Compound	Case	Theory	Remark	Result
2H-WSe2	O-for-Se substitution adjacent to the W vacancy, 2H polytype, at the measured lattice, charge -1, Cs symmetry	hybrid DFT (HSE06)	the ground state's spin is unsure	average distance between the defect O atom and 2 neighboring W atoms 1.942 Å
gas-phase dissociative ionization e⁻ + Co(CO)2(NO)(SMe2) → Co(CO)(NO)(SMe2)⁺ + CO + 2 e⁻	-	ωB97M-V//ωB97X-D3(BJ)	not checked against measurements; far from the other functionals; spin-contaminated	minimum energy thermochemically required for the reaction at 0 K 7.58 eV
cubic CaF2	Na-for-Ca substitution, net spin 2 μB at charge +1 and 1 μB at charge 0	DFT (r2SCAN)	one charge would lose its carrier to a band; such energies were too low in their lab check	classical (Franck-Condon) emission energy for radiative electron capture at charge +1 6.12 eV; vertical photoionization energy for hole emission from charge state +1 1.91 eV
Zn substituting for Si at the (131) twin boundary in C54 TiSi2	substituting for Si 0.5 Å from the boundary plane, one solute atom per 0.73 nm², with a the shortest axis and c the longest	DFT (r2SCAN)	not checked against measurements	energy change on moving the solute from a substitutional site in bulk TiSi2 to the segregation site -0.54 eV
LaAlO3 (amorphous)	one H2 molecule, at one cell's lowest site, centred 2.34 Å from the nearest atom of the undisturbed glass, closest contact H to O 2.10 Å	PBE0-D3(BJ) on r2SCAN+rVV10 geometries	not checked against measurements; a learned potential made the glass	solution energy (relative to the free gas, negative if bound) -0.04 eV
the reaction Mo((CH3)3CN)2(N(CH3)2)2(g) + 2 SiH2I2(g) → MoSi2(s) + 2 CH3C(CH2)CH3(g) + 2 CH3NCH2(g) + 4 H2(g) + 2 I2(g) + N2(g)	-	optB88-vdW//rev-vdW-DF2	this method missed its lab check, putting depositions too far uphill	reaction energy (electronic) 5.32 eV; reaction free energy at 200 °C with each gas at 1 bar -0.62 eV; reaction free energy at 300 °C with each gas at 1 bar -1.68 eV; reaction free energy at 400 °C with each gas at 1 bar -2.74 eV
gas-phase dissociative ionization e⁻ + TeMe(OtBu) → TeMe⁺ + OtBu + 2 e⁻	-	r2SCAN-D4//ωB97X-D3(BJ)	not checked against measurements	minimum energy thermochemically required for the reaction at 0 K 10.34 eV
outward diffusion of F at the Si/Ti-terminated TiSi(210) surface	axes b < c < a, the most weakly bound atom of an adsorbed layer of 10.3 F atoms/nm² (10 per cell), with the others left on the surface, from its most stable site up to 2.15 Å deep to that on the surface	rev-vdW-DF2	not checked against measurements; metastable, as a structure with a displaced host atom lies over 1 eV lower; not the effective barrier, as the route passes a lower minimum that would trap the atom	transition-state energy relative to the initial state, excluding zero-point energy 0.09 eV
the reactant complex of the gas-phase protolysis IrF6 + (CH3)2NNH2 → Ir(CH3N(CH3)NH)F5 + HF	quartet	PBE0-D3(BJ)//ωB97X-D3(BJ)	not checked against measurements; strong spin-orbit coupling is left out	H_rel (298 K, separated reactants as zero) -212.9 kJ mol⁻¹
β-Si3N4(0001) with 6.0 × 10¹⁴ NH2/cm² and 6.0 × 10¹⁴ NH/cm²	etch step (*N)2(*NH)SiF + HF(g) + MeOH(g) → (*N)2SiF2···*NH2 + CH3OH(g) (HF adding across the Si-N back bond (to *NH), with MeOH as the proton's relay), 1.50 nm² cell	transition-state theory on HSE06-D3(BJ)//r2SCAN+rVV10 with a CCSD(T) cluster correction	r2SCAN+rVV10 missed its lab check on barriers; a higher saddle may lie on the way; the products lie above the transition state	log₁₀[k(25 °C)/s⁻¹] for reaction from the adsorbed complex -13.9; log₁₀[k(250 °C)/s⁻¹] for reaction from the adsorbed complex -2.8; log₁₀[k(600 °C)/s⁻¹] for reaction from the adsorbed complex 3.0
amorphous In-Ga-Zn oxide (In:Ga:Zn = 1:3:2)	Ga atom (neighbours O at 1.81, 1.86, 1.87 and 1.90 Å; nearest metal Ga at 3.09 Å), defect-free, quenched sample 6	HSE06 ΔSCF on r2SCAN geometries	not checked against measurements; a learned potential made the glass	Ga 2p XPS binding energy shift vs. the mean over Ga atoms in the defect-free film -0.04 eV
a-InZnO (In:Zn = 1:2)	In atom (bonded to 5 O at 2.06 to 2.31 Å), defect-free, quenched sample 5	HSE06 on r2SCAN geometries	such values missed their lab check, which had only other elements; a learned potential made the glass; the sign means little, as η is near 1	nuclear quadrupole interaction constant C_Q(¹¹⁵In) 243 MHz